Calculations on ZrF4 (space group Fdd2) with HSEsol+SOC yield a computed band gap of 8.35 eV.